Within rev-vdW-DF2, the band of the Si-H stretch of SiH bonded to two N and O (one mode per cell) at the reacting site after the step O-SiMe3* + SiH(NMe2)3 → O-SiH(NMe2)2* + SiMe3(NMe2) (earlier: SiMe3(NMe2) binds at O-H and loses NMe2 as HNMe2) on Q³ α-cristobalite SiO₂(101) surface (4.9 SiOH nm⁻²) (1.6 nm² cell) (remark: such values missed their lab check in r2SCAN+rVV10; the product may have lower forms) is found to have a harmonic normal-mode frequency of 2195 1/cm.